First-principles data

fluorite-type CoSi$_{2}$, (111) in-plane biaxial strain of +1% by GFN1-xTB (tight binding) => strain-induced change in total energy 2.057 meV per atom, average of the two in-plane principal stresses (tension taken as positive) 2.305 GPa
Ga$_{3}$Al$_{3}$TeSe$_{2}$S$_{3}$ (P31m), (0001) in-plane biaxial strain of -2% by r2SCAN+D3(BJ) => strain-induced change in total energy 7.966 meV per atom, average of the two in-plane principal stresses (tension taken as positive) -2.707 GPa
Cs$_{2}$Li$_{4}$Br$_{5}$Cl (I$\bar{4}$2m), applied [100]–[001] shear of +3.6% by DFT (r2SCAN) => strain-induced change in total energy 1.552 meV per atom, shear stress τ 0.474 GPa
c-BN, uniaxial [001] strain of +2.4%, laterally clamped by non-SCC DFTB (tight binding) => strain-induced change in total energy 7.051 meV per atom, uniaxial stress σ (positive in tension) 14.59 GPa
Ag2CdSnSe4 (I-42m), +4.5% biaxial strain in the (110) plane by GAM => strain-induced change in total energy 21.09 meV per atom, average of the two in-plane principal stresses (tension taken as positive) 2.474 GPa
HfSn$_{2}$PtS$_{8}$ (C2/m), (100) in-plane biaxial strain of +3% by BEEF-vdW => strain-induced change in total energy 7.449 meV per atom, average of the two in-plane principal stresses (tension taken as positive) 1.645 GPa
La2NbAsO8 (I-4m2), -1% biaxial strain in the (100) plane by MACE-MPA-0 (machine-learned potential) => strain-induced change in total energy 2.651 meV per atom, average of the two in-plane principal stresses (tension taken as positive) -2.676 GPa
Cd$_{4}$Zn$_{3}$S$_{5}$Te$_{2}$ (R3m), (0001)-plane biaxial strain: +1%, cell clamped out of plane by DFT-PBEsol => strain-induced change in total energy 1.829 meV per atom, average of the two in-plane principal stresses (tension taken as positive) 1.164 GPa
Sn$_{3}$MgO$_{4}$ (Amm2), applied [010]–[100] shear of +4.5% by optB88-vdW => strain-induced change in total energy 9.275 meV per atom, shear stress τ 3.651 GPa
Sn$_{7}$Ge$_{4}$Si (P3m1), (0001) in-plane biaxial strain of +1.6% by GFN1-xTB (tight binding) => strain-induced change in total energy 3.743 meV per atom, average of the two in-plane principal stresses (tension taken as positive) 1.293 GPa
Ruddlesden-Popper Ba$_{2}$SnO$_{4}$, applied [001]–[100] shear of +3% by MS1 => strain-induced change in total energy 2.211 meV per atom, shear stress τ 1.397 GPa
Ta$_{2}$AlC MAX phase, (10$\bar{1}$0) in-plane biaxial strain of +1.2% by PET-OMAD-S (machine-learned potential) => strain-induced change in total energy 4.826 meV per atom, average of the two in-plane principal stresses (tension taken as positive) 4.399 GPa
GaAl$_{3}$N$_{4}$ (R$\bar{3}$m), +0.75% uniaxial deformation along [1$\bar{1}$00] by DFT (r2SCAN) => strain-induced change in total energy 0.744 meV per atom, uniaxial stress σ (positive in tension) 3.896 GPa
monoclinic Cu$_{2}$GeS$_{3}$, (001)-plane biaxial strain: +1.5%, cell clamped out of plane by r2SCAN+D3(BJ)-ATM => strain-induced change in total energy 5.105 meV per atom, average of the two in-plane principal stresses (tension taken as positive) 2.916 GPa
wurtzite CdS (P63mc), -1.5% uniaxial strain along [1-100] by OFR2 => strain-induced change in total energy 1.001 meV per atom, uniaxial stress σ (positive in tension) -0.655 GPa
MgZnGeS$_{4}$ (I$\bar{4}$), uniaxial [110] strain of +2.4%, laterally clamped by DFT (r2SCAN) => strain-induced change in total energy 3.232 meV per atom, uniaxial stress σ (positive in tension) 1.945 GPa
ZrTeS$_{4}$ (P2/m), applied [100]–[010] shear of +1.8% by r2SCAN+D3(BJ) => strain-induced change in total energy 0.226 meV per atom, shear stress τ 0.169 GPa
RbLaIn$_{2}$Cl$_{6}$ (R3), (10$\bar{1}$0)-plane biaxial strain: +1.6%, cell clamped out of plane by r2SCAN+rVV10+SOC (remark: doubtful: it relaxed to a cell whose proportions differ from the given one's by over 8%) => strain-induced change in total energy 1.341 meV per atom, average of the two in-plane principal stresses (tension taken as positive) 0.396 GPa
Sr2PbO4-type Cd$_{2}$SnO$_{4}$, +0.75% uniaxial deformation along [001] by DFT (r2SCAN) => strain-induced change in total energy 0.476 meV per atom, uniaxial stress σ (positive in tension) 1.589 GPa
GaAl$_{2}$N$_{3}$ (P3m1), (0001)-plane biaxial strain: +2%, cell clamped out of plane by PET-OMat-S (machine-learned potential) => strain-induced change in total energy 12.49 meV per atom, average of the two in-plane principal stresses (tension taken as positive) 8.700 GPa
Pb$_{2}$CdSn$_{2}$S$_{5}$ (R$\bar{3}$m), (0001) in-plane biaxial strain of +1.5% by DFT (r2SCAN) => strain-induced change in total energy 3.097 meV per atom, average of the two in-plane principal stresses (tension taken as positive) 1.335 GPa
InGaTe$_{2}$ (P3m1), (0001)-plane biaxial strain: +2.4%, cell clamped out of plane by rVV10 => strain-induced change in total energy 8.543 meV per atom, average of the two in-plane principal stresses (tension taken as positive) 1.575 GPa
In$_{4}$N$_{3}$As (P3m1), -3.6% uniaxial deformation along [0001] by PET-OMat-S (machine-learned potential) => strain-induced change in total energy 9.046 meV per atom, uniaxial stress σ (positive in tension) -4.181 GPa
MgZnCd$_{2}$Te$_{4}$ (Cm), (010) in-plane biaxial strain of -3% by DFT (LDA) => strain-induced change in total energy 12.18 meV per atom, average of the two in-plane principal stresses (tension taken as positive) -2.046 GPa